1. Hf2Se3S (P-3m1): PBE hole conductivity effective mass (directional harmonic mean) 0.292 m_e
2. ZnBi₂Te₄ (#166), freestanding sheet, thickness of 2 layers: rev-vdW-DF2 hole conductivity effective mass (directional harmonic mean) 0.280 m_e
3. Mg₂SnSiN₄ (#82): PBE+D3 hole conductivity effective mass (directional harmonic mean) 1.078 m_e
4. germanium telluride, freestanding sheet: r2SCAN hole conductivity effective mass (directional harmonic mean) 0.108 m_e